Within RPBE on r2SCAN geometries, interstitial Ta in Mo2N (I41/amd) (remark: not checked against measurements; the host's order may not be its lowest; the perfect host can distort, which makes this less sure; the ideal crystal is unstable in this method; the whole cell distorts, so it may depend on the cell's size; a lower, rearranged form of the interstitial may be missing; it pushes an atom of Mo off its site) is found to have an impurity formation energy of Ta with μ_Ta = E_bulk(Ta) of 5.40 eV. Within PBE0-D3(BJ) on r2SCAN+rVV10 geometries, one Kr atom in amorphous AlN (at one cell's lowest site, centred 2.5 Å from the nearest atom of the undisturbed glass, closest contact Kr to Al 2.61 Å) (remark: not checked against measurements; a learned potential made the glass) is found to have an E_sol (vs. free gas, < 0 if bound) of 2.15 eV. Co on Mo's site in MoP (P-6m2) (rich limits set by the pure elements or spontaneous vacancies, ignoring other compounds) was studied in RPBE on r2SCAN geometries (remark: not checked against measurements), where its Co impurity formation energy in the Mo-rich limit, referenced to bulk Co equals 1.44 eV and its Co impurity formation energy in the P-rich limit, referenced to bulk Co equals 0.18 eV. Within PBE0-D3(BJ) on r2SCAN+rVV10 geometries, one Ne atom in a-SiCN:H (21 at.% H, Si46N32C26H28) (lowest-energy site in one cell, centered 2.35 Å from the nearest atom of the pristine glass, shortest contact Ne–H 2.38 Å) (remark: not checked against measurements; the glass is a bond-switching model) is found to have an E_sol (vs. free gas, < 0 if bound) of -0.04 eV. Within RPBE on rescaled r2SCAN geometries, a boron interstitial in tetragonal titanium aluminide (P4/mmm) (minimum-energy position, 2 Al and 4 Ti around B, α-B (rhombohedral) as the reservoir) (remark: not checked against measurements; run without spin, though r2SCAN would give the crystal moments) is found to have a solution energy without ZPE correction of 0.06 eV. Within PBEsol on r2SCAN geometries, a single Li impurity in OSG (SiCOH) with a CH3/Si ratio of 1 (charge q = +1, E_F − E_VBM = E_g/2, mean of the per-cell minimum-energy sites) (remark: not checked against measurements; the glass is a bond-switching model) is found to have a solution energy with bulk lithium as the reference state of -1.24 eV and a solution energy relative to a free Li atom of -2.92 eV. Within HSE06 on r2SCAN geometries, amorphous AlN with one added Sn atom (charge q = +4, E_F − E_VBM = E_g/2, mean of the per-cell minimum-energy sites) (remark: not checked against measurements; a learned potential made the glass) is found to have a solution energy relative to a free Sn atom of 1.14 eV. Within PBEsol on r2SCAN geometries, Zn on Al's site in TiAl3 (I4/mmm) (the lowest of the inequivalent sites, rich limits set by the pure elements or spontaneous vacancies, ignoring other compounds) (remark: not checked against measurements) is found to have a Zn impurity formation energy in the Ti-rich limit, referenced to bulk Zn of -0.07 eV and a Zn impurity formation energy in the Al-rich limit, referenced to bulk Zn of 0.47 eV. amorphous HfO2 with one added Ir atom (charge q = +2, E_F − E_VBM = E_g/2, mean of the per-cell minimum-energy sites) was studied in HSE06 on r2SCAN geometries (remark: not checked against measurements; a learned potential made the glass; the glass settled further in some cells), where its solution energy relative to a free Ir atom equals -3.38 eV. Within PBEsol on r2SCAN geometries, amorphous Zr41Si11N48 with one added Al atom (optimized from starting points in the largest free-volume pockets, avg. over sites) (remark: not checked against measurements; a learned potential made the glass; the glass settled further at some sites) is found to have a solution energy with bulk aluminum as the reference state of -0.36 eV. A hydrogen interstitial in cubic nickel monoaluminide (Pm-3m) (most favorable position, H 2-fold coordinated by Ni, with respect to H in gaseous H2) was studied in r2SCAN+rVV10 on rescaled r2SCAN geometries (remark: not checked against measurements), where its solution energy without ZPE correction equals 0.72 eV and its dissolution energy with r2SCAN zero-point correction equals 0.77 eV. Within rev-vdW-DF2 on r2SCAN+rVV10 geometries, one CH4 molecule in porous OSG (SiCOH) with CH3/Si = 2/3 (Si27C18O45H54 cell) (at one cell's lowest site, centred 2.9 Å from the nearest atom of the undisturbed glass, closest contacts H to H 2.53 Å and H to H 2.57 Å) (remark: not checked against measurements; the glass is a bond-switching model) is found to have an E_sol (vs. free gas, < 0 if bound) of -0.26 eV.